Ti transport along the Σ11 (113)/[1-10] symmetric tilt grain boundary in face-centred cubic Rh by RPBE (remark: the same calculation in r2SCAN missed its lab check) -> E_seg relative to the most stable bulk Rh site (negative = bound) -0.04 eV